Simulation summary

r2SCAN meta-GGA predicts that Ni₄Cu₄Al (I4/mmm) has a ρ of 8.57 g/cc, an energy above the lowest-energy combination of other phases of 69 meV/atom, an atomization energy per atom of 4.32 eV atom⁻¹ and a DOS(EF) of 0.54 per eV per atom.
r2SCAN meta-GGA gives ZrPdSi (Pnma) a ρ of 7.61 g/cc, an energy above the lowest-energy combination of other phases of -110 meV/atom, an atomization energy per atom of 5.86 eV atom⁻¹ and a DOS(EF) of 0.07 per eV per atom.
r2SCAN meta-GGA gives Os2Ga5Si (C2/m) (no spin) a ρ of 8.87 g/cc, an atomization energy per atom of 4.38 eV atom⁻¹ and a DOS(EF) of 0.476 per eV per atom.
r2SCAN meta-GGA gives Ca₂Rh₂In (C2/c) a ρ of 5.99 g/cc, an energy above the lowest-energy combination of other phases of 14 meV/atom, an atomization energy per atom of 4.05 eV atom⁻¹ and a DOS(EF) of 0.43 per eV per atom.
r2SCAN+U gives La₂MgMoO₆ (P2₁/c) a ρ of 6.44 g/cc and an energy above the lowest-energy combination of other phases of -16 meV/atom.
r2SCAN meta-GGA predicts that Pd2Cu10AgAu11 (P-4m2) has a ρ of 14.63 g/cc, an energy above the lowest-energy combination of other phases of 1 meV/atom, an atomization energy per atom of 3.74 eV atom⁻¹ and a DOS(EF) of 0.26 per eV per atom.
When AgCN (R3m) is measured, the density is 3950 kg/m³, or 3.95 g/cm³ (298 K). r2SCAN+rVV10 predicts that silver(I) cyanide (AgCN) (R3m) has a ρ of 4.43 g/cc, an energy above the lowest-energy combination of other phases of 507 meV/atom and an atomization energy per atom of 4.73 eV atom⁻¹.
r2SCAN meta-GGA gives Ta₃VO (Cm) a ρ of 13.90 g/cc, an energy above the lowest-energy combination of other phases of 95 meV/atom, an atomization energy per atom of 7.11 eV atom⁻¹ and a DOS(EF) of 0.44 per eV per atom.
r2SCAN meta-GGA predicts that ZrZnSi (Pnma) has a ρ of 6.28 g/cc, an energy above the lowest-energy combination of other phases of 32 meV/atom, an atomization energy per atom of 4.56 eV atom⁻¹ and a DOS(EF) of 0.15 per eV per atom.
r2SCAN meta-GGA predicts that Pb₅Hf₄ZrO₁₅ (R3m) has a ρ of 9.56 g/cc, an energy above the lowest-energy combination of other phases of 23 meV/atom and an atomization energy per atom of 6.26 eV atom⁻¹.
DFT (PBEsol) predicts that YPt₄Zn (F-43m) has a ρ of 14.98 g/cc, an energy above the lowest-energy combination of other phases of 111 meV/atom and a DOS(EF) of 0.36 per eV per atom.
r2SCAN meta-GGA gives LiSr₂Mg₂GaN₄ (C2/m) a ρ of 4.34 g/cc, an energy above the lowest-energy combination of other phases of 28 meV/atom and an atomization energy per atom of 3.85 eV atom⁻¹.
r2SCAN meta-GGA predicts that Cs2MgI2Br2 (I4/mmm) has a ρ of 3.82 g/cc, an energy above the lowest-energy combination of other phases of 75 meV/atom and an atomization energy per atom of 2.87 eV atom⁻¹.
Measurements on Y2CdS4 (Fd-3m) find a density of 3.94 g/cm³ (spinel, calculated from X-ray cell). r2SCAN meta-GGA predicts that spinel Y2CdS4 (Fd-3m) has a ρ of 3.90 g/cc, an energy above the lowest-energy combination of other phases of -2 meV/atom and an atomization energy per atom of 4.97 eV atom⁻¹.
r2SCAN+rVV10 predicts that Ta7InTe2 (P4/mmm) has a ρ of 12.42 g/cc, an energy above the lowest-energy combination of other phases of 55 meV/atom, an atomization energy per atom of 6.72 eV atom⁻¹ and a DOS(EF) of 0.63 per eV per atom.
r2SCAN meta-GGA gives MgBeAl3BO8 (Pmn21) a ρ of 3.58 g/cc, an energy above the lowest-energy combination of other phases of 10 meV/atom and an atomization energy per atom of 6.35 eV atom⁻¹.